First-principles data

## Cu adatom on a freestanding InSe monolayer
DFT-HSE06 results
remark: the same atoms are lower as another defect; such sites, shapes and spins missed their lab check
net spin moment (charge +1): 0.0 μB
distance from the Cu atom to its nearest neighbour, Se (charge +1): 2.40 Å
height of the Cu atom above the sheet's outer atomic plane (charge +1): 0.43 Å
Bader charge of the Cu atom (charge +1): 0.38 e
net spin moment (charge 0): 1 μB
distance from the Cu atom to its nearest neighbour, Se (charge 0): 2.32 Å

## sinoite (disilicon dinitride oxide), antisite N on the O sublattice paired with the H interstitial, charge +1, spin 1/2, about Cs symmetry, nucleus: Si with 4 N at 1.70 to 1.78 Å, 1.78 Å from the atom with the most spin, mean of 2 alike
DFT-HSE06 results
remark: the isotropic part lacks core polarization
isotropic ²⁹Si hyperfine coupling a: 27.8 MHz
axial ²⁹Si hyperfine coupling b (A∥ = a + 2b): -0.47 MHz

## reaction in water in which HF, acting with HCl, cleaves the Si–Ge bond of a Si(GeH3)(OH)2-GeH3 cluster used to model SiGe, extra explicit H2O: 3, etchant: 1 mol/L, preassociated, mechanism: associative, path: alternative to lowest found
r2SCAN-D4/SMD//B3LYP-D4 results
remark: this method missed its lab check; ωB97M-V's barriers for Ge and SiGe are far above those from measured etch rates
Gibbs energy barrier at 25 °C (largest rise from the reactants or any minimum reached first): 79.2 kJ/mol

## bare monoclinic HfO2(001), etch step SF6(g) → 2 F (each on 2 Hf) + SF4 (on 1 O) (SF6 breaking its S-F bond), 1.06 nm² cell
transition-state theory on RPBE//r2SCAN+rVV10 results
remark: not checked against measurements; the surface is metastable, as it has a lower form
log10 of the rate of crossing the barrier in s⁻¹ (from the gas at 1 Torr, per free site, 25 °C): -18.1
log10 of the rate of crossing the barrier in s⁻¹ (from the gas at 1 Torr, per free site, 250 °C): -8.8
log10 of the rate of crossing the barrier in s⁻¹ (from the gas at 1 Torr, per free site, 600 °C): -3.6

## sapphire (aluminium oxide), Ni interstitial
G0W0 from r2SCAN + r2SCAN relaxation energies results
remark: a lower state may be missing; less sure for a partly filled d or f shell; the host's gap may be too narrow; not converged with the cell's size; not checked against measurements
transition level above valence band (+1/0): 6.84 eV
transition level above valence band (0/-2): 8.38 eV

## gas-phase dissociative ionization e⁻ + HfCpMe3 → HfCpMe2⁺ + CH3 + 2 e⁻
r2SCAN-D4//ωB97X-D3(BJ) results
remark: not checked against measurements
thermochemical threshold energy at 0 K: 9.13 eV

## Ta(CH3O)(NH3)* → Ta(NH3)* + CH3O* on the N-terminated ε-TaN(10-11) surface
r2SCAN+rVV10//rev-vdW-DF2 results
remark: this method puts whole depositions too far uphill
reaction energy (each species adsorbed separately): 0.08 eV

## gas-phase reaction Hf(CH3O)(MeCp)2(CH3) + Si(OH)(NH2)3 → Hf(OSi(NH2)3)(MeCp)2(CH3) + CH3OH, second reactant: a molecular model of a silanol on nitride; surface modeled: silicon nitride
transition-state theory with Eckart tunneling on r2SCAN-D4//ωB97X-D3(BJ) results
remark: not checked against measurements; overstated, as the saddle lies below the reactants
log10 of the rate constant in cm³ molecule⁻¹ s⁻¹ (100 °C, high-pressure limit): -16.0
log10 of the rate constant in cm³ molecule⁻¹ s⁻¹ (200 °C, high-pressure limit): -16.3
log10 of the rate constant in cm³ molecule⁻¹ s⁻¹ (300 °C, high-pressure limit): -16.5
log10 of the rate constant in cm³ molecule⁻¹ s⁻¹ (400 °C, high-pressure limit): -16.7

## gaseous Rh(NH2)2⁺, cation of: diamidorhodium
ωB97M-V//ωB97X-D3(BJ) results
remark: a ground state's spin is unsure; spin-contaminated
ground-state spin multiplicity: 1

## InGaZnO4 with an amorphous structure, In atom (bonded to 5 O; 2.99 Å from the defect) at interstitial H (charge +1; as a hydroxyl; nearest metals Ga at 2.3 Å, Zn at 2.6 Å, In at 2.8 Å, In at 2.9 Å and In at 3.0 Å)
DFT-r2SCAN results
remark: not checked against measurements; a learned potential made the glass; includes a lasting rearrangement of the glass; without the cell's charged background, about 0.2 eV higher per unit of positive charge; with the core hole its sign may differ
initial-state In 1s binding-energy shift (relative to its element's mean in the defect-free film): 0.12 eV
initial-state In 1s binding-energy shift (relative to the same atom without the defect): -0.18 eV

## amorphous In-Zn mixed oxide with a molar In-to-Zn ratio of 1:1, O atom (bonded to 1 In and 3 Zn; 3.41 Å from the defect) at an O vacancy (charge +2; the missing O was bonded to 2 In and 2 Zn; nearest metals Zn at 2.3 Å, In at 2.5 Å, In at 2.7 Å, Zn at 3.1 Å and Zn at 3.2 Å)
DFT-r2SCAN results
remark: such values missed their lab check; a learned potential made the glass
quadrupole coupling C_Q of ¹⁷O: -2.81 MHz
field-gradient asymmetry η: 0.82

## the reaction NH3* + O* → NH2* + OH* on Ni(111)
harmonic transition-state theory on optB88-vdW//rev-vdW-DF2 results
remark: the same calculation in rev-vdW-DF2 missed its lab check on barriers; a lower minimum lies just before the saddle
log10 of the forward rate constant in s⁻¹ (200 °C, per site at unit coverages): 3.1
log10 of the forward rate constant in s⁻¹ (300 °C, per site at unit coverages): 4.8
log10 of the forward rate constant in s⁻¹ (400 °C, per site at unit coverages): 6.1

## α-AlF3(11-20), reaction Al* + 3 F* + CO(g) → Al vacancy + AlF3(CO)(g) at a top Al atom (originally bonded to 5 F), 1.39 nm² cell
ωB97M-V//r2SCAN+rVV10 results
remark: not checked against measurements
overall reaction energy per atom removed: 3.44 eV

## subsurface N interstitial in Ru(0001), adsorbate density 10.5 N nm⁻² (6/cell), lowest-energy position of the weakest-bound atom for depths from 2.15 to 4.3 Å, remaining adsorbates on the surface
BEEF-vdW on rescaled rev-vdW-DF2 geometries results
remark: the same calculation in rev-vdW-DF2 missed its lab check on pure metals; reference state: metastable, as a structure with two adatoms bonded lies lower
energy relative to N on the surface: 1.03 eV

## amorphous-phase MgSiO3, reaction Si-O + H2O → Si-OH + H-O of one molecule with one Si-O bond, at one 1.62 Å bond picked as typical, with the attacked Si bonded to 4 O, and the leaving O to 1 Si and 2 Mg at angles of 98° and 130° to the bond, at the transition state
r2SCAN+rVV10 results
remark: a learned potential made the glass; other bonds change too; the attacked bond doesn't fully break
distance from the attacked Si to the leaving O: 1.74 Å
distance from the attacked Si to the molecule's O: 1.92 Å
distance from the molecule's O to the transferred H: 1.61 Å
distance from the leaving O to the transferred H: 0.99 Å

## the first transition state in the aqueous cleavage of the Si-Si bond of Si(SiH3)F2-SiH3 (a cluster model of silicon) by water, 3 further explicit waters, in pure water, associative path; at this point: Si-O forms and 2 H transfers
B3LYP-D4/C-PCM results
Si-Si distance (bond to the leaving group): 2.357 Å
magnitude of the imaginary frequency: 524 cm-1
Si-O distance (forming bond): 1.834 Å
angle between the forming bond and the bond to the leaving group: 92 degrees

## near-interface Al_Ga with added F in a-SiO2/a-InGaZnO4 (model 2), 2.3 angstroms inside the InGaZnO4 (amorphous) from interface 1
DFT-r2SCAN results
remark: one site in one model; shallow levels aren't counted; the passivant doesn't stay bonded at the defect; includes a wider rearrangement of the stack; its depth differs with its charge
stable charge with the Fermi level at the VBM of amorphous InGaZnO4: 1 e
stable charge with the Fermi level at the CBM of amorphous InGaZnO4: -1 e

## a-SiO2 slab with 4.1 surface OH per nm², (benzene)(1,3-cyclohexadiene)ruthenium adsorbed on a full inhibitor layer of bis(dimethylamino)dimethylsilane (bound by SiMe2(NMe2)2 + H* → SiC4H12N* + C2H7N; 2.1 per nm²), supercell area of 1.45 nm²
transition-state theory on ωB97M-V//r2SCAN+rVV10 results
remark: not checked against measurements; one patch of a glass that a learned potential made; the slab has a lower form; with estimated vibrations
Arrhenius activation energy of molecular desorption (250 °C): 0.83 eV
log10 of the rate constant of molecular desorption in s⁻¹ (150 °C): 8.0
log10 of the rate constant of molecular desorption in s⁻¹ (250 °C): 10.0
log10 of the rate constant of molecular desorption in s⁻¹ (350 °C): 11.2

## Hf replacing Ti at the 180° (100) DW in tetragonal-phase BaTiO3, pseudomorphic to SrTiO3, q = 0, defect coordinates (0.5, 0.5, 0.5) referred to the non-polar parent structure, defect coverage of one per 65 Å² of wall
PBEsol on r2SCAN+rVV10 geometries results
remark: not checked against measurements
binding energy to the wall (positive if they attract): 0.025 eV
size of its energy difference between the two domains: 0.000 eV

## ICl2⁻ formation by electron attachment to gas-phase ICl3 with loss of a neutral chlorine atom
ωB97M-V//ωB97X-D3(BJ) results
remark: not checked against measurements
thermochemical threshold energy at 0 K: -2.90 eV

## RuO3(OH)* dissociation to RuO4* + H* over the Ru/Si-terminated CsCl-type RuSi(110) slab
harmonic transition-state theory on r2SCAN+rVV10//rev-vdW-DF2 results
remark: the same calculation in rev-vdW-DF2 missed its lab check on barriers
log10 of the forward rate constant in s⁻¹ (200 °C): 1.1
log10 of the forward rate constant in s⁻¹ (300 °C): 3.2
log10 of the forward rate constant in s⁻¹ (400 °C): 4.6
log10 of the backward rate constant in s⁻¹ (300 °C, per site at unit coverages): 5.9

## gaseous CoF(OH), name: fluoro(hydroxo)cobalt
ωB97M-V without VV10//ωB97X-D3(BJ) results
dipole moment: 2.23 D

## one added water molecule (whole or as two hydroxyls) in amorphous In-Ga-Zn oxide (In:Ga:Zn = 1:3:2), at a site beside a void where it rests at charge 0 as two hydroxyls, with O bonded to Ga at 1.89 Å, Zn at 2.00 Å, Zn at 2.28 Å, and O bonded to Ga at 1.94 Å, Zn at 1.99 Å
DFT-HSE06 results
remark: a learned potential made the glass; not checked against measurements, and a related check on crystals missed; one site in one model
energy as two hydroxyls less that as the whole molecule: -0.91 eV

## unfunctionalized hexagonal La2O3(0001), reaction La(HCOO)* + HCOOH(g) → La(HCOO)2* + H* (on O) at a top La atom (originally bonded to 6 O), cell area 1.20 nm²
HSE06-D3(BJ)//r2SCAN+rVV10 results
remark: not checked against measurements
reaction energy of the ligand's uptake: -2.19 eV